When the gas-phase reaction NbO(OtBu)3 → NbO(OH)(OtBu)2 + Me2C=CH2 is calculated with transition-state theory on r²SCAN-D4//PBE0-D3(BJ) (remark: not checked against measurements), the log10 k∞ (s⁻¹) at 200 °C is -7.4, the log10 k∞ (s⁻¹) at 300 °C is -3.5 and the log10 k∞ (s⁻¹) at 400 °C is -0.8.
We ran r²SCAN on r²SCAN+rVV10 geometries on an N atom (bonded to 2 C and Si, and to Al of the surface; one of 2 alike) of intact adsorbed SiMe2(NMe2)2 on NiAl(110) (clean surface) (adsorption density 1.08 nm⁻²) and found that its ground-state partial charge on N from Bader analysis is -1.57 e.